PBE predicts that a N-for-O substitution (site 3 of 6) in trigonal MgZn$_{2}$O$_{3}$ in P3m1, No. 156 (5.56% N) has a lattice constant a of 3.295 Å, a lattice constant c of 15.82 Å, a mean distance from the doped site to its 4 nearest neighbours of 2.022 Å and a change in volume per atom of 0.580 %.
r2SCAN+D3(BJ) gives a sheet of 1T-TiTe2 in P-3m1 (3 layers) a density of states within about 0.2 eV of the Fermi level of 0.396 states/eV per atom.